First-principles data

The recoil ejection of O from the surface of surface obtained by adding 6.7 O atoms per nm² to bare Al(110) (outermost O atom with 2 O-Al bonds to the surface, 10.56 eV recoil along the outward surface normal, 0.90 nm² cell, 0 K, single trajectory) was studied in r²SCAN molecular dynamics, where its F_restoring on O at t = 4.95 fs equals 6.70 eV/Å, its F_restoring on O at t = 10.99 fs equals 6.23 eV/Å, its F_restoring on O at t = 19.34 fs equals 3.06 eV/Å, its F_restoring on O at t = 28.22 fs equals 1.08 eV/Å, its F_restoring on O at t = 40.5 fs equals 0.59 eV/Å and its F_restoring on O at t = 54.28 fs equals 0.21 eV/Å.